| crystal | symmetry | system | theory | remark | result |
|---|---|---|---|---|---|
| Cd1 Pb2 S4 Sn1 | Pmm2 | - | PBEsol | - | volume 24 Å³ per atom |
| Sc2Co2RuIr | C2/m | - | HSE06 | - | volume 16 Å³ per atom |
| Cu1 In1 Ni1 Rh1 | F-43m | - | PBEsol | without LO-TO splitting | highest-frequency Γ mode without LO–TO splitting 226 cm-1 |
| Al8P3As4Sb | Pm | - | PET-OMat-S+D3(BJ) (machine-learned potential) | - | formation energy from the elements -0.4 eV per atom |
| Bi2 Sr2 Zn1 | Cmc21 | - | HSE06 | - | theoretical energy gap 0.4 eV |
| Ag1 Hf1 S4 Sc1 | Imma | - | TASK | - | electron effective mass m* 0.37 m0 |
| Au4 Ti1 | I4/m | - | EAM (force field) | - | volume 17 Å³ per atom |
| BTe | P-3m1 | - | r²SCAN+D3(BJ) | doubtful: two programs disagree under rev-vdW-DF2 | unit-cell parameter c 7.635 Å |
| Cd1 Mg4 O6 Zn1 | P-3m1 | uniaxial [0001] strain of -2.4% | M06-HF | - | theoretical direct gap Eg,dir 11.86 eV |
| ScSb3SeTe5 | Pm | - | r²SCAN+D3(BJ) | - | formation energy from the elements -0.5 eV per atom |
| Au2 Ca1 Pd3 | P6/mmm | - | PBEsol | - | formation energy from the elements -0.4 eV per atom |
| In2Ga2AlAs5 | I-4m2 | - | optB88-vdW | doubtful: the gap is so narrow that the bands may be crossed or inverted | theoretical direct gap Eg,dir 0.092 eV |
| Hf2 N4 Zr1 | C2/m | - | LDA | - | electron effective mass m* 0.58 m0 |
| ordered GeS0.5Te0.5Se | Cm | - | rVV10 | - | theoretical energy gap 0.2 eV |
| Pb2HgSn3S6 | C2/m | - | optB88-vdW | - | theoretical energy gap 0.5 eV |
| In2 Ni1 | Fm-3m | biaxially strained by -1% in the (001) plane | SevenNet-l3i5 (machine-learned potential) | - | volume 20 Å³ per atom |